First-principles data

Q: What does r²SCAN give for Y2Pd3AlGe4 (P-4m2, No. 115)?
A: The real part ε_1 of the complex permittivity for 633 nm light is 2.2 and the absorptive part ε_2 of the complex permittivity for 633 nm light is 19.

Q: What does r²SCAN give for NdMgSn (I4/mmm)?
A: The cell volume per atom is 27.4 Å³/atom.

Task: estimate the r²SCAN result for Mg4PdGa2 (Cmmm, No. 65).
Answer: spectral width of the hyperbolic regime 0.00 eV and average interband dielectric loss factor ε″ over the 800–2500 nm band 38

Task: estimate the r²SCAN result for TiSi2O6 (C2/c, No. 15).
Answer: average Bader charge of Ti 2.40 e, average Bader charge of Si 3.35 e and average Bader charge of O -1.52 e

Task: estimate the r2SCAN+rVV10 result for Cs2KNbTe4 (I-42m, No. 121).
Answer: formation energy -0.98 eV atom⁻¹

Task: estimate the r²SCAN result for Ag3Zn4Al4 (P-1, No. 2).
Answer: unscreened Drude ħω_p 7.50 eV, minimum unscreened ħω_p over polarizations 6.55 eV, lowest bulk plasmon energy 12.68 eV, localized surface plasmon resonance quality factor −ε_1/ε_2 at 633 nm 1.5, solar-weighted absorptance of an optically thick sample 18 % and light transmittance τ_v of a 10 nm layer 19 %

Task: estimate the r2SCAN+U result for Fe3TeO8 (P2).
Answer: n(O 2p) per atom summed over filled states 5.1 and centre of gravity of the occupied O 2p states with respect to the top of the valence band -2.95 eV

Q: What does r²SCAN give for Ca3Mg7Rh4 (C2/m, No. 12)?
A: The single-crystal elastic constant C46 is 6.0 GPa.

Task: estimate the r²SCAN result for Ti4Mo3Cu (Pmmm, No. 47).
Answer: shortest Ti–Mo distance 2.63 Å and shortest Ti–Cu distance 2.69 Å

Task: estimate the r²SCAN result for BaSrHfZrO6 (P21).
Answer: zz component of the Zr electric-field-gradient tensor in its principal axis system -0.81 ×10²¹ V/m², zirconium electric field gradient (EFG) asymmetry parameter 0.74, absolute value of the nuclear quadrupole coupling constant of zirconium 3.45 MHz and highest nuclear quadrupole resonance frequency of zirconium 0.954 MHz

Task: estimate the r2SCAN+rVV10 result for C12H8IN3 (P-1, No. 2).
Answer: zz component of the I electric-field-gradient tensor in its principal axis system -104 ×10²¹ V/m², iodine electric field gradient (EFG) asymmetry parameter 0.41, absolute value of the nuclear quadrupole coupling constant of iodine 1735 MHz and highest nuclear quadrupole resonance frequency of iodine 505 MHz

Q: What does r²SCAN give for Zn2Ga6Sn (P4/mmm)?
A: The d_NN(Zn–Zn) is 2.48 Å, the shortest Zn–Ga distance is 2.68 Å, the d_NN(Ga–Ga) is 2.78 Å and the shortest Zn–Sn distance is 3.04 Å.

Q: What does r2SCAN+rVV10 shifted to the HSE06 gap give for CsInBiH (P3m1, No. 156)?
A: The refractive index for 589 nm light polarised normal to the c axis is 3.29 and the refractive index at 589 nm for light polarized along c is 2.72.

Task: estimate the r2SCAN+rVV10 result for CsGdZnTeSe2 (Cmcm, No. 63).
Answer: conduction-band effective mass along c 12 mₑ and electron effective mass along [100] 26 mₑ

Task: estimate the r2SCAN+rVV10 result for K2MnZr2Te6 (C2/m, No. 12).
Answer: average Bader charge of K 0.80 e, average Bader charge of Mn 1.04 e, average Bader charge of Zr 1.84 e and average Bader charge of Te -1.05 e

Task: estimate the r²SCAN result for Y6Ni2Al (Immm) (remark: metallic, and in good metals electrons carry most of the heat).
Answer: ratio of bulk to shear moduli (K/G) 2.31, longitudinal sound velocity 4.36 km s⁻¹, transverse sound velocity 2.28 km s⁻¹, average sound speed v_avg 2.55 km s⁻¹, Debye temperature 260 K and lower limit of lattice thermal conductivity 0.58 W/(m·K)

Task: estimate the r2SCAN+rVV10 result for Ag2HgI3Br (Cm, No. 8).
Answer: conduction-band effective mass 0.28 mₑ

Q: What does r²SCAN give for Ta2CuZn3 (P6_3/mmc, No. 194)?
A: The Ta magnetic moment is 0.15 μB and the Cu magnetic moment is 0.03 μB.

Q: What does r²SCAN give for Ba2Pd6ZnSi (R-3m, No. 166)?
A: The single-crystal elastic constant C11 is 134 GPa, the single-crystal elastic constant C12 is 68.1 GPa, the single-crystal elastic constant C13 is 66.2 GPa, the single-crystal elastic constant C33 is 123 GPa, the single-crystal elastic constant C44 is 19.9 GPa and the single-crystal elastic constant C14 is -8.6 GPa.

Q: What does r²SCAN give for Au8Si (I4/mmm, No. 139)?
A: The reflectance at a wavelength of 450 nm is 51 %, the reflectance at a wavelength of 550 nm is 63 %, the reflectance at a wavelength of 633 nm is 77 % and the reflectance at a wavelength of 650 nm is 79 %.

Q: What does r2SCAN+U give for Cs2PuBr4Cl2 (C2/m, No. 12)?
A: The formation energy is -2.01 eV atom⁻¹.

Task: estimate the r2SCAN+U result for NaCeCdCl6 (P-31c, No. 163).
Answer: average atomic basin volume of sodium from Bader analysis 10.0 Å³, average atomic basin volume of cerium from Bader analysis 20.2 Å³, average atomic basin volume of cadmium from Bader analysis 15.9 Å³ and average atomic basin volume of chlorine from Bader analysis 34.1 Å³

Task: estimate the r2SCAN+rVV10 result for Li3Tl2Br5 (C2/m, No. 12).
Answer: DOS effective mass m_d* of the conduction band 1.0 mₑ, electron effective density of states (Nc) at 300 K 2.5e+19 cm⁻³, splitting between the lowest and second-lowest conduction bands 0.86 eV, effective mass of a hole (m*_h) 0.74 mₑ, valence band DOS mass 0.74 mₑ and effective density of states in the valence band at 300 K 1.6e+19 cm⁻³

Q: What does r²SCAN give for SrRuF6 (R-3m)?
A: The DOS effective mass m_d* of the conduction band is 14 mₑ, the electron effective density of states (Nc) at 300 K is 1.3e+21 cm⁻³, the energy difference from the first conduction band to the next with the same spin is 0.00 eV, the effective mass of a hole (m*_h) is 26 mₑ, the valence band DOS mass is 15 mₑ and the effective density of states in the valence band at 300 K is 1.5e+21 cm⁻³.